tetragonal NpPd2Si2 in I4/mmm, (100) slab, 4.0 Å slab
functional: HISS
remark: not the ground state
work function Φ: 4.29 eV

monoclinic Zr2TiSn2Se10 in C2/m, neutral selenium vacancy (next to 2 Ti and 1 Zr), supercell size: 30 atoms, reference: pure elements
functional: HSE06+D3(BJ)
remark: doubtful: it includes the strain energy of another functional's geometry
E_f: 2.99 eV

orthorhombic Ti3TaC3 in Cmcm
functional: GGA-PBEsol
density of electronic states g(E) within roughly 0.4 eV on either side of the Fermi level: 0.359 states/eV per atom

trigonal GaB2P3 in P3m1, zinc on the gallium site (site 1 of 2), 1 in every 8 substituted
functional: HSE
theoretical E_LUMO − E_HOMO: 0.000 eV

monoclinic Sn2TeSeO10 in C2
functional: r²SCAN-L
optical transition energy (median): 8.172 eV

orthorhombic Zr2Ti2Al3 in Cmmm
functional: TM
density of electronic states g(E) within roughly 0.4 eV on either side of the Fermi level: 0.672 states/eV per atom

trigonal SrMgZn2Ge2 in P-3m1, (11-20) slab, 10.7 Å slab
functional: GAM
work function Φ: 3.44 eV

hexagonal Ba2Ag3HgGa6 in P-6m2
functional: GGA-PBEsol
remark: doubtful
ΔE_mix vs. P6/mmm BaAg2Ga3 and P6/mmm BaHg2Ga3: -2.295 meV per atom

SrMg2Sn2 in P4/nmm, (100) surface, 9.5 Å film
functional: r²SCAN
average nearest-neighbor distance: 2.971 angstrom
film thickness (nucleus to nucleus): 7.882 angstrom
shortest interatomic distance: 2.759 angstrom

cubic BaZrO3 in Pm-3m, Li substituting for Zr, 1 in 8
functional: HISS
remark: doubtful
total spin moment ms of the cell: 2.998 Bohr magnetons

monoclinic Ra2ZnBi2 in C2/c, neutral bismuth vacancy, calculated in a cell of 30 atoms
functional: r²SCAN
theoretical largest spacing between adjacent energy levels near the Fermi level: 0.454 eV
theoretical E_LUMO − E_HOMO: 0.000 eV

rhombohedral AgAsO3 in R-3, copper on the silver site, 1 in every 8 substituted
functional: SevenNet-0 (machine-learned potential)
substitution energy: -0.08 eV

Li2ClBr in P-4m2, S substituting for Br, 1 in 8
functional: DD-PBE0
theoretical largest spacing between adjacent energy levels near the Fermi level: 3.835 eV
theoretical E_LUMO − E_HOMO: 3.312 eV
total spin moment ms of the cell: 1 Bohr magnetons
maximum site-projected spin moment: 0.513 Bohr magnetons

orthorhombic WAl2 in Fmmm
functional: HSE
density of electronic states g(E) within roughly 0.4 eV on either side of the Fermi level: 0.567 states/eV per atom

enargite-type Cu3SbS4, germanium on the sulfur site (site 3 of 3), 1 in every 16 substituted
functional: r²SCAN
density of electronic states g(E) within roughly 0.4 eV on either side of the Fermi level: 0.346 states/eV per atom

monoclinic SrTlO2Br in P21/m, (010) slab, 6.5 Å slab
functional: HSE
theoretical direct band gap: 3.497 eV

rhombohedral ordered MoS1.5Se0.5 in R3m, neutral molybdenum vacancy (site 2 of 4), supercell size: 36 atoms, reference: pure elements
functional: optB86b-vdW
remark: doubtful: it includes the strain energy of another functional's geometry
E_f: 5.54 eV

monoclinic Cs4Ac3YTe8 in C2/m
functional: HSE
theoretical bandgap: 2.40 eV

cubic PdZn7 in Fm-3m, neutral oxygen interstitial, calculated in a cell of 32 atoms
functional: GGA-PBEsol
density of electronic states g(E) within roughly 0.4 eV on either side of the Fermi level: 0.247 states/eV per atom

monoclinic CdHgSSe in Pm, gold on the cadmium site (site 1 of 2), 1 in every 8 substituted
functional: GGA-PBEsol
remark: doubtful: it includes the strain energy of another functional's geometry
substitution energy: 2.12 eV

tetragonal Ag2CuSbSe4 in I-42m, magnesium on the silver site, 1 in every 8 substituted
functional: AM05
density of electronic states g(E) within roughly 0.4 eV on either side of the Fermi level: 0.347 states/eV per atom

tetragonal Nb2MnRu3 in P4/mmm
functional: GGA-PBEsol
net magnetization: 0.72 Bohr magnetons per atom

monoclinic ordered W0.5Mo0.5O3 in Pm
functional: HSE
remark: doubtful: it includes the strain energy of another functional's geometry
formation energy from the elements: -1.95 eV/atom

tetragonal TaMnNi14 in P4/mmm, neutral nickel vacancy (site 2 of 5), calculated in a cell of 32 atoms
functional: GGA-PBEsol
average displacement of first-nearest-neighbor atoms away from the defect site: -0.021 angstrom
max. displacement of host atoms: 0.047 angstrom